Computed values

When valence-band holes in C54 RuAl2 is calculated with HSE06 + SOC, the absolute Seebeck coefficient S(T = 300 K) at doping level N = 1e+18 cm⁻³ is 318 uV/K, the absolute Seebeck coefficient S(T = 300 K) at doping level N = 1e+19 cm⁻³ is 139 uV/K and the absolute Seebeck coefficient S(T = 300 K) at doping level N = 1e+20 cm⁻³ is 37 uV/K.
When NdNiC2 (space group Amm2) is calculated with r²SCAN, the SC gap with 4f magnetism ignored is 0.81 meV, the relative width of the SC gap distribution (4f moments ignored) is 39 %, the London magnetic penetration depth with 4f moments neglected is 79 nm, the superconducting coherence length without 4f magnetic moments is 57 nm, the electronic heat capacity coefficient renormalised by electron-phonon coupling is 6.0 mJ/(K² mol of formula units) and the N_↑(EF) + N_↓(EF) is 0.39 per eV per atom.